According to r²SCAN, fluorite-type cobalt disilicide has a spin polarisation of the current, negative for the minority spin of 0.00 %, a lowest plasma frequency of any direction of 6.54 eV, a highest plasma frequency of any direction of 6.54 eV, a resistivity times mean free path of 9.3 10⁻¹⁶ Ω m², a resistivity times mean free path, along the best axis of 9.3 10⁻¹⁶ Ω m² and a resistivity times mean free path, along the worst axis of 9.3 10⁻¹⁶ Ω m².

According to r²SCAN, tetragonal Ti3W2NiCu3 (space group I4mm) has a spin polarisation of the current, negative for the minority spin of -12 %, a lowest plasma frequency of any direction of 1.90 eV, a highest plasma frequency of any direction of 4.06 eV, a resistivity times mean free path of 15.3 10⁻¹⁶ Ω m², a resistivity times mean free path, along the best axis of 11.4 10⁻¹⁶ Ω m² and a resistivity times mean free path, along the worst axis of 49.0 10⁻¹⁶ Ω m².

According to r²SCAN, hexagonal Ta2Co3Ge (space group P6_3/mmc) has a spin polarisation of the current, negative for the minority spin of 0.00 %, a lowest plasma frequency of any direction of 1.99 eV, a highest plasma frequency of any direction of 2.20 eV, a resistivity times mean free path of 18.8 10⁻¹⁶ Ω m², a resistivity times mean free path, along the best axis of 18.1 10⁻¹⁶ Ω m² and a resistivity times mean free path, along the worst axis of 20.4 10⁻¹⁶ Ω m².

At the r²SCAN level, rhombohedral Fe3Co4Al (space group R-3m) shows a spin polarisation of the current, negative for the minority spin of 100 %, a lowest plasma frequency of any direction of 5.64 eV, a highest plasma frequency of any direction of 5.93 eV, a resistivity times mean free path of 14.7 10⁻¹⁶ Ω m², a resistivity times mean free path, along the best axis of 14.3 10⁻¹⁶ Ω m² and a resistivity times mean free path, along the worst axis of 15.6 10⁻¹⁶ Ω m².

At the r²SCAN level, orthorhombic TaIr2 (space group Cmmm) shows a spin polarisation of the current, negative for the minority spin of 0.00 %, a lowest plasma frequency of any direction of 2.66 eV, a highest plasma frequency of any direction of 4.47 eV, a resistivity times mean free path of 17.3 10⁻¹⁶ Ω m², a resistivity times mean free path, along the best axis of 12.0 10⁻¹⁶ Ω m² and a resistivity times mean free path, along the worst axis of 29.0 10⁻¹⁶ Ω m².

According to r²SCAN, Ta3NbNi2 (space group Fmm2) has a spin polarisation of the current, negative for the minority spin of 0.00 %, a lowest plasma frequency of any direction of 3.49 eV, a highest plasma frequency of any direction of 4.34 eV, a resistivity times mean free path of 10.8 10⁻¹⁶ Ω m², a resistivity times mean free path, along the best axis of 8.9 10⁻¹⁶ Ω m² and a resistivity times mean free path, along the worst axis of 12.9 10⁻¹⁶ Ω m².

At the r²SCAN level, PaNi5 (space group P6/mmm) shows a spin polarisation of the current, negative for the minority spin of -17 %, a lowest plasma frequency of any direction of 2.91 eV, a highest plasma frequency of any direction of 3.71 eV, a resistivity times mean free path of 11.8 10⁻¹⁶ Ω m², a resistivity times mean free path, along the best axis of 9.0 10⁻¹⁶ Ω m² and a resistivity times mean free path, along the worst axis of 13.9 10⁻¹⁶ Ω m².

According to r²SCAN, cubic AcAl2 (space group Fd-3m) has a spin polarisation of the current, negative for the minority spin of 0.00 %, a lowest plasma frequency of any direction of 4.10 eV, a highest plasma frequency of any direction of 4.10 eV, a resistivity times mean free path of 16.8 10⁻¹⁶ Ω m², a resistivity times mean free path, along the best axis of 16.8 10⁻¹⁶ Ω m² and a resistivity times mean free path, along the worst axis of 16.8 10⁻¹⁶ Ω m².